amorphous 1:3:6 indium-gallium-zinc oxide, O atom (bonded to 1 In, 1 Ga and 1 Zn; 3.58 Å from the defect) at an O vacancy holding one H (charge -1; as H on metal; the missing O was bonded to 1 In, 1 Ga and 2 Zn; nearest metals Zn at 1.6 Å, Zn at 1.8 Å, Ga at 2.2 Å, In at 2.3 Å and Zn at 2.6 Å) / HSE06 on r²SCAN geometries (remark: such values missed their lab check; a learned potential made the glass; it may ionize in a larger cell; metals trap two of the electrons, and in HSE06 such forms are almost never as stable as charge +1) / ¹⁷O NMR quadrupolar coupling parameter C_Q: 2.98 MHz
theta-alumina, Ca–vacancy pair moving on the Al sublattice, path: the lowest for long-range travel along one line, charge -4 / PBEsol (remark: depends on the cell's size; a rival form or path lies close; not checked against measurements) / ΔP_min, lowest principal value of the transition-state elastic dipole tensor less the orientational average of the ground-state one (P > 0 for expansion): -5.3 eV / middle eigenvalue of ΔP = P_saddle − ⟨P_ground state⟩, with ⟨ ⟩ the average over orientations (positive for lattice expansion): 9.2 eV / max. principal value of the migration dipole tensor, transition state minus orientational average of the ground state (> 0 for expansion): 30.3 eV
zinc-blende silicon carbide, Fe dopant on a Si site (Fe_Si), 3C polytype, charge +1, spin 1/2, about D2d symmetry, nucleus: C with 1 Fe at 1.89 Å and 3 Si at 1.91 to 1.92 Å, 1.89 Å from the atom with the most spin, mean of 4 alike / PBEsol on HSE06 geometries (remark: the ground state is unsure; may be spin-contaminated; not a gapped ground state in this method) / A_iso(¹³C): -12.0 MHz / dipolar part of the ¹³C hyperfine interaction, (A∥ − A_iso)/2: -2.28 MHz / integrated spin magnetization in the atom's Voronoi volume: -0.012 electrons
HO₂⁻-induced Ga–O scission in Ga(OH)₂(H₂O)-OGa(OH)₂(H₂O) (a cluster mimicking Ga₂O₃) in aqueous medium via a pathway that preserves the reagent's O–O bond, explicit solvation by 3 further H2O, 1 mol dm⁻³ etchant, mechanism in which the metal first coordinates the new ligand / ωB97M-V/C-PCM//B3LYP-D4 (remark: this method missed its lab check; the metal has fewer neighbors than in many solids, so may react far more easily than its film; the metal may hold too few waters; ωB97M-V's barriers on metals are below measured ones; forms with a further bridge, which can be much lower, were left out) / Gibbs free energy of activation ΔG‡ at 25 °C for the greatest climb from the reactants or any previously reached minimum: 36.0 kJ mol⁻¹ / log10(k_Eyring/s⁻¹) per bond at 25 °C with 1 mol/L etchant: 6.5
vacuum-separated Hf₀.₅Zr₀.₅O₂ (001) slab containing 6 cation layers and constructed from the monoclinic structure (space group P21/c), planes alternating Hf and Zr, 2×1 in-plane supercell, unpassivated, 1 Ba substituting Hf plus 1 O vacancy per 53 Å² surface cell, dopants in the top cation layer at the lower-vacuum-level face of the undoped film / r²SCAN on r²SCAN+rVV10 geometries (remark: the same calculation in r2SCAN+rVV10 missed its lab check; includes a lasting rearrangement of the host) / segregation energy of Ba from the film's middle, negative if favorable: -3.302 eV per Ba
amorphous Ga-Zn-O with Ga:Zn = 1:1, O atom (neighbours Ga at 1.81 Å (which has 4 O), Zn at 1.92 Å (4 O), Ga at 1.95 Å (5 O)), pristine, quenched model 4, 1 eV broadening, energies calibrated against the measured ZnO peak / r²SCAN with a full core hole (remark: such values missed their lab check; a learned potential made the glass) / O K-edge XAS peak position (5th of 5 peaks): 546.8 eV
amorphous In-Ga-O with In:Ga = 1:5, In atom (with a share of the trapped electrons; neighbours O at 2.15, 2.20, 2.33 and 2.34 Å; nearest metal Ga at 2.62 Å; 2.82 Å from the defect) at interstitial H (charge -1; as a hydroxyl; nearest metals Ga at 2.3 Å, Ga at 2.7 Å, Ga at 2.7 Å, Ga at 2.7 Å and In at 2.8 Å) / r²SCAN (remark: such values missed their lab check, which had only other elements; a learned potential made the glass; metals trap two of the electrons, and in HSE06 such forms are almost never as stable as charge +1; includes a lasting rearrangement of the glass) / ¹¹⁵In NQCC (C_Q): -477 MHz / quadrupolar asymmetry: 0.20
Re_3 on clean rutile TiO₂(110), most stable cluster geometry obtained, surface reaction not included / PBEsol (remark: the same calculation in r2SCAN+rVV10 missed its lab check; rests on an intact structure that is metastable against reacting with the surface; depends on the slab's thickness) / binding energy per atom relative to isolated adatoms (positive = bound): 1.92 eV / energy to remove one atom from the cluster as an isolated adatom: 2.67 eV